Simulation summary

With harmonic transition-state theory on RPBE//rev-vdW-DF2, we obtain for the reaction Ru(PhEt)(chd)* → Ru(cyclo[CH2CHCHCHCHCH])(PhEt)* + H* on Ru(0001) precovered with 0.6 PhEt per nm² (1.59 nm² cell, PhEt: ethylbenzene, chd: 1,3-cyclohexadiene) (remark: any barrier to entering the layer is left out; may be too fast, as any rise to the separated fragments isn't counted) a decadic logarithm of the reactive sticking coefficient at 300 °C in the absence of blocking by the layer of -15.7.

Calculations on MoF6(ads) → MoF5(ads) + F(ads) on Mo(110) at a NH precoverage of 10.7 nm⁻² (cell cross-section 1.12 nm^2) with harmonic transition-state theory on rev-vdW-DF2 (remark: this method missed its lab check on clean surfaces' barriers; any barrier to entering the layer is left out; DFT didn't follow the whole path; may be too fast, as any rise to the separated fragments isn't counted) yield a decadic logarithm of the reactive sticking coefficient at 300 °C in the absence of blocking by the layer of 0.0.